Calculated properties

reactant complex of the gas-phase ligand exchange Rh(acac)3 + AlH3 → RhH(acac)2 + AlH2(acac), singlet; acac: acetylacetonate; ωB97X-D3(BJ); Al-O internuclear distance for the bond formed in going from reactants to products 1.98 Å; Mayer bond order of the Al–O bond formed in the reaction 0.43
reactant complex of the gas-phase reaction Al(CH3CH(CH3)O)(CH3)2 + Si(NH2)4 → Al(NHSi(NH2)3)(CH3)2 + CH3CH(CH3)OH, singlet; second reactant: a molecular model of an amino group; surface modeled: silicon nitride; ωB97X-D3(BJ); d(Al–O) for the bond broken by the reaction 1.75 Å; Mayer bond order (MBO) of the Al–O bond cleaved during the reaction 0.93; d(H–N) for the bond broken by the reaction 1.02 Å; Mayer bond order (MBO) of the H–N bond cleaved during the reaction 0.91; Al-N internuclear distance for the bond formed in going from reactants to products 3.43 Å; Mayer bond order of the Al–N bond formed in the reaction 0.02
gaseous Al(OMe)3, name: trimethoxoaluminium; ωB97X-D3(BJ); center-to-ligand Al-O separation 1.684 Å; angle O-Al-O 120 deg
gas-phase reaction Al(CH3CH(CH3)O)(CH3)2 + Si(OH)2(OSiH3)2 → Al(OSi(OH)(OSiH3)2)(CH3CH(CH3)O)(CH3) + CH4, second reactant: a molecular model of a geminal silanol; surface modeled: silica; ωB97X-D3(BJ) (remark: the new group bends back onto the metal, which a surface may not allow); r(Al–O) for the bond formed in the first product 1.71 Å; MBO of the newly formed Al–O bond in product 1 1.06; q_Al (Hirshfeld, product 1) 0.58 e
reactant complex of the gas-phase reaction Al(CH3CH(CH3)O)(CH3)2 + Si(OH)(OSiH3)3 → Al(OSi(OSiH3)3)(CH3)2 + CH3CH(CH3)OH, singlet; second reactant: a molecular model of a lone silanol; surface modeled: silica; ωB97X-D3(BJ); d(Al–O) for the bond broken by the reaction 1.77 Å; Mayer bond order (MBO) of the Al–O bond cleaved during the reaction 0.81; d(H–O) for the bond broken by the reaction 0.98 Å; Mayer bond order (MBO) of the H–O bond cleaved during the reaction 0.86; Al-O internuclear distance for the bond formed in going from reactants to products 3.47 Å; Mayer bond order of the Al–O bond formed in the reaction 0.03
second transition state in the aqueous cleavage of the Al-O bond of Al(OH)2(H2O)-OSi(OH)3 (a cluster model of a silicate of Al) by acetic acid, 3 further explicit waters, etchant at 1 mol/L, a path on which the metal first binds the new group; at this point: H transfer; B3LYP-D4/C-PCM; Al–O(leaving group) distance 1.898 Å; imaginary frequency magnitude 588 1/cm
gaseous Al(O2CH)⁺, doublet, cation of: (formato)aluminium; ωB97X-D3(BJ); center-to-ligand Al-O separation 1.851 Å; angle O-Al-O 72 deg
first transition state in the aqueous cleavage of the Al-O bond of [Al(OH)3-OSi(OH)3]⁻ (a cluster model of a silicate of Al) by HF, 3 further explicit waters, etchant at 1 mol/L, a path on which the metal first binds the new group; at this point: Al-F forms; B3LYP-D4/C-PCM; Al–O(leaving group) distance 1.753 Å; imaginary frequency magnitude 154 1/cm; length of the partially formed Al-F bond 2.438 Å; angle between the forming bond and the leaving-group bond 84 deg
the transition state of the gas-phase ligand exchange Cu(acac)2 + AlH3 → CuH(acac) + AlH2(acac), doublet path, step 1 of 2; acac: acetylacetonate; ωB97X-D3(BJ); Al-O internuclear distance for the bond formed in going from reactants to products 1.88 Å; Mayer bond order of the Al–O bond formed in the reaction 0.54
gaseous Al(CH3CH(CH3)O)Cl2; PBE0-D3(BJ); Al–O(ligand) bond length at the Al centre 1.663 Å; Al–Cl(ligand) bond length at the Al centre 2.083 Å; intrinsic atomic orbital charge of the central Al atom 1.18 e; central-atom Al net charge from Bader charge analysis 2.45 e
third intermediate in the aqueous cleavage of the Al-O bond of Al(OH)2(H2O)-OAl(OH)2(H2O) (a cluster model of Al2O3) by HO2⁻ (keeping its O-O bond), 3 further explicit waters, etchant at 1 mol/L, a path on which the metal first binds the new group; at this point: with the bond whole and a new group other than water on the metal; B3LYP-D4/C-PCM; Al–O(leaving group) distance 1.802 Å
reactant complex of the gas-phase ligand exchange Al(CH3CH(CH3)O)(CH3)2 + AlH3 → AlH(CH3)2 + AlH2(CH3CH(CH3)O), singlet state; ωB97X-D3(BJ); Al-O internuclear distance for the bond formed in going from reactants to products 3.60 Å; Mayer bond order of the Al–O bond formed in the reaction 0.00
the first intermediate in the aqueous cleavage of the Al-O bond of Al(OH)2(H2O)-OAl(OH)2(H2O) (a cluster model of Al2O3) by HO2⁻ (keeping its O-O bond), 3 further explicit waters, etchant at 1 mol/L, a path on which the metal first binds the new group; at this point: with the bond whole and a new group other than water on the metal; B3LYP-D4/C-PCM; Al–O(leaving group) distance 1.721 Å
first transition state in the aqueous cleavage of the Al-O bond of AlF2(H2O)-OAl(OH)2(H2O) (a cluster model of Al2O3) by H2O2 (keeping its O-O bond), 3 further explicit waters, etchant at 1 mol/L, a path on which the metal first binds the new group; at this point: Al-O forms; B3LYP-D4/C-PCM; Al–O(leaving group) distance 1.853 Å; imaginary frequency magnitude 53 1/cm; length of the partially formed Al-O bond 2.699 Å; angle between the forming bond and the leaving-group bond 84 deg
gas-phase proton-transfer reaction AlH(CH3)2 + H2O2 → Al(CH3)2(OOH) + H2; ωB97X-D3(BJ); r(Al–O) for the bond formed in the first product 1.80 Å; MBO of the newly formed Al–O bond in product 1 1.28; q_Al (Hirshfeld, product 1) 0.55 e; d(H–H) of the new bond in the second product 0.76 Å; Mayer BO (new H-H bond, product 2) 1.00
gas-phase reaction Al(CH3CH(CH3)O)(CH3)2 + cyclo[OSiH2OSiH2OSiH2OSiH2] → Al(OSiH2OSiH2OSiH2OSiH2OCH(CH3)2)(CH3)2, second reactant: a molecular model of a siloxane ring of four Si; surface modeled: silica; ωB97X-D3(BJ); internuclear separation of the reacting Al–O bond in the first reactant 1.70 Å; Al–O Mayer bond order in the first reactant (reacting bond) 1.14; Hirshfeld charge of Al in the first reactant 0.61 e; R_Si–O (reacting bond in reactant 2) 1.63 Å; Mayer's bond order for the reacting silicon-oxygen bond in the second-listed reactant 1.12; Hirshfeld stockholder charge on the Si atom where the second reactant reacts 0.5 e
transition state of the gas-phase reaction Al(CH3CH(CH3)O)(CH3)2 + SiH(OSiH3)3 → Al(Si(OSiH3)3)(CH3)2 + CH3CH(CH3)OH, singlet path, step 2 of 2; second reactant: a molecular model of a hydride; surface modeled: silica; ωB97X-D3(BJ) (remark: another of the model's groups binds in the highest saddle, which may lie too low); d(Al–O) for the bond broken by the reaction 2.00 Å; Mayer bond order (MBO) of the Al–O bond cleaved during the reaction 0.48; d(H–Si) for the bond broken by the reaction 2.51 Å; Mayer bond order (MBO) of the H–Si bond cleaved during the reaction 0.15; Al-Si internuclear distance for the bond formed in going from reactants to products 2.66 Å; Mayer bond order of the Al–Si bond formed in the reaction 0.34
intermediate of the gas-phase ligand exchange Cu(acac)2 + AlH3 → CuH(acac) + AlH2(acac), doublet, with both the old and the new bonds; acac: acetylacetonate; ωB97X-D3(BJ); Al-O internuclear distance for the bond formed in going from reactants to products 1.83 Å; Mayer bond order of the Al–O bond formed in the reaction 0.68
the first transition state in the aqueous cleavage of the Al-O bond of Al(OH)2(H2O)-OSi(OH)3 (a cluster model of a silicate of Al) by H3PO4, 3 further explicit waters, etchant at 1 mol/L, a path on which the metal first binds the new group; at this point: Al-O forms; B3LYP-D4/C-PCM; Al–O(leaving group) distance 1.719 Å; imaginary frequency magnitude 52 1/cm; length of the partially formed Al-O bond 2.739 Å; angle between the forming bond and the leaving-group bond 79 deg
gaseous Al(O2CH)2⁺, singlet, cation of: bis(formato)aluminium; ωB97X-D3(BJ); center-to-ligand Al-O separation 1.825 Å; smallest O–Al–O bond angle 73 deg; widest O–Al–O angle 131 deg
intermediate of the gas-phase ligand exchange Ir(acac)(CO)2 + AlCl3 → IrCl(CO)2 + Al(acac)Cl2, singlet, with both the old and the new bonds; acac: acetylacetonate; ωB97X-D3(BJ); Al-O internuclear distance for the bond formed in going from reactants to products 1.89 Å; Mayer bond order of the Al–O bond formed in the reaction 1.22
pre-reactive complex for gas-phase ligand exchange between Si(OCH3)4 and Al(CH3)3 to form Si(CH3)(OCH3)3 and Al(CH3O)(CH3)2, singlet state; ωB97X-D3(BJ); Al-O internuclear distance for the bond formed in going from reactants to products 2.02 Å; Mayer bond order of the Al–O bond formed in the reaction 0.38
first transition state in the aqueous cleavage of the Al-O bond of Al(OH)2(H2O)-OSi(OH)3 (a cluster model of a silicate of Al) by acetic acid, 3 further explicit waters, etchant at 1 mol/L, a path on which the metal first binds the new group; at this point: Al-O forms; B3LYP-D4/C-PCM; Al–O(leaving group) distance 1.738 Å; imaginary frequency magnitude 54 1/cm; length of the partially formed Al-O bond 2.764 Å; angle between the forming bond and the leaving-group bond 80 deg
2nd TS of Al-O scission in Al2O3 wet etching (etchant HCl, water solvent, cluster model AlF2(H2O)-OAl(OH)2(H2O)), 3 further explicit waters, etchant at 1 mol/L, its parts already together, a path on which the metal first binds the new group; at this point: Al-O breaks; B3LYP-D4/C-PCM; Al–O(leaving group) distance 2.890 Å; imaginary frequency magnitude 66 1/cm